Calculated properties

With r2SCAN meta-GGA, we obtain for an O atom (bonded to 2 In and 2 Ga; 3.24 Å from the defect) at an O vacancy (charge 0; the missing O was bonded to 1 In, 1 Ga and 1 Zn; nearest metals Ga at 1.6 Å, Zn at 1.6 Å, In at 1.9 Å, Ga at 3.5 Å and Ga at 3.6 Å) in amorphous InGaZnO4 (cooled at 3 K/ps) (remark: not checked against measurements; a learned potential made the glass; with the core hole its sign may differ) an O 1s BE shift (initial state only) vs. mean O BE of the defect-free film of 0.49 eV and an O 1s binding energy shift without final-state effects, relative to the same atom in the absence of the defect of 0.06 eV. With PBEsol on HSE06 geometries, we obtain for a defect pair of a substitutional P impurity and a single vacancy in diamond-cubic germanium (at the measured lattice, charge 0, spin 1/2, about Cs symmetry, nucleus: P with 3 Ge at 2.38 Å, part of the defect, 3.75 Å from the atom with the most spin) (remark: probably depends on the cell's size; sensitive to the k-mesh) a site spin magnetisation (Voronoi-cell integration) of 0.006 electrons. Calculations on an O atom (bonded to 2 In and 2 Zn; 2.47 Å from the defect) at an O vacancy with one H 2.6 Å away (charge -1; as H on metal; the missing O was bonded to 1 In, 1 Ga and 2 Zn; the metals nearest to the vacant site are Ga at 1.6 Å, In at 1.7 Å, Zn at 2.2 Å, Zn at 2.3 Å and Zn at 3.6 Å) in amorphous In-Ga-Zn-O (In:Ga:Zn = 2:1:1) with r2SCAN meta-GGA (remark: such values missed their lab check; a learned potential made the glass; metals trap two of the electrons, and in HSE06 such forms are almost never as stable as charge +1) yield a nuclear quadrupole coupling constant C_Q of ¹⁷O of 1.82 MHz and an EFG asymmetry parameter η of 0.08. Calculations on Si substituting for C close to the interface between SiO2 and 4H-SiC(1-100) (site coordinated to 4 Si in the 4H-SiC layer, at a distance of 1.9 Å from interface 1) with HSE06 hybrid DFT (remark: one site in one model) yield a net spin magnetic moment in charge state +1 of 1 μ_B, a shortest bond length of the Si atom, to Si, charge state +1 of 2.178 angstrom, an IAO charge on the silicon atom (q = +1) of -0.20 e and a largest atomic Hirshfeld spin population, on Si, charge state +1 of 0.24 μ_B. With HSE06 ΔSCF on r2SCAN+rVV10 geometries, we obtain for a surface Si atom (bonded to O and 2 Si, and to C of the adsorbate; 1.4 Å below the adsorbate-free surface's top heavy atom) beside reacted C2H2 (inserted into a surface Si-Si bond) on Si(100)-(2×1) with one OH and one H coadsorbed on each dimer in a non-alternating arrangement along the row (adsorbate coverage of 0.85 per nm²) (remark: the surface is metastable, as it has a lower form; other products may be lower) a Si 2p3/2 core-level binding energy (CLBE, from the surface's pre-adsorption vacuum level, aligned to one measured peak) of 104.80 eV and a XPS chemical shift of Si 2p3/2 from the substrate component of 1.12 eV. Calculations on N on O's site with added F near the interface of amorphous Al2O3 on amorphous InGaZnO4 (2.5 Å into the amorphous InGaZnO4 from interface 1) with HSE06 hybrid DFT (remark: one site in one model) yield a net spin magnetic moment in charge state +3 of 1 μ_B and a largest atomic Hirshfeld spin population, on N, charge state +3 of 0.51 μ_B. With HSE06 hybrid DFT, we obtain for Cu on Zn's site next to interstitial H in wurtzite ZnO (P63mc) (net spin 1 μB at charge +1 and 0 μB at charge 0) (remark: such barriers missed their lab check, and real ones can be far lower) a classical barrier to electron trapping by the defect in charge state +1, from configuration-coordinate curves of 0.00 eV, a ΔE_b for e⁻ capture (Marcus), initial charge state +1 of 0.00 eV, a classical activation energy for hole capture at charge 0, from the CC diagram of 0.15 eV and an E_b (Marcus), hole capture, q = 0 of 0.17 eV. Calculations on K at an interstitial site in quartz-type germanium dioxide with r2SCAN meta-GGA (remark: this charge state isn't settled) yield a minimum K–O interatomic distance in charge state 0 of 2.40 angstrom. Calculations on Mo diffusion along the coincidence interface of Ru(0001) with Si-terminated 3C-SiC(111) (matched at 4:3 surface cells, rotated by 30°, SiC strained by 1.4% and 1.4%) with r2SCAN meta-GGA (remark: this method missed its lab check; an idealized interface) yield an E_m of the Mo–vacancy complex on Ru sites, ∥ [2-1-10] of 2.45 eV and an E_m of the Mo–vacancy complex on Ru sites, ∥ [01-10] of 2.45 eV. With PBEsol on HSE06 geometries, we obtain for a defect pair of a B-for-Si substitution and a Mg-for-Si substitution in β-silicon nitride (P63/m, #176) (charge 0, spin 1/2, about C1 symmetry, nucleus: Si with 4 N at 1.70 to 1.85 Å, 1.85 Å from the atom with the most spin) a site spin magnetisation (Voronoi-cell integration) of 0.000 electrons. Calculations on the gas-phase formation of Al(PH2)F2 and HF from AlF3 and PH3 by protonolysis with ωB97M-V//ωB97X-D3(BJ) (remark: this method missed its lab check on activation energies; the saddle lies below the separated products) yield an enthalpic barrier at 298 K from infinitely separated reactants along the singlet reaction path of 90.1 kJ mol⁻¹. With harmonic transition-state theory on RPBE//rev-vdW-DF2, we obtain for the reaction Hf(NH)Br2* + H* → Hf(NH)Br* + HBr* on Hf/N-terminated HfN(100) (remark: freeing the products takes more than this barrier; the path's real top is probably higher; only an estimate, as no saddle converged; a reactant or product has no intact minimum) a log10 of the forward rate constant in s⁻¹ at 200 °C, per site at unit coverages of -15.1, a log10 of the forward rate constant in s⁻¹ at 300 °C, per site at unit coverages of -10.0 and a log10 of the forward rate constant in s⁻¹ at 400 °C, per site at unit coverages of -6.4.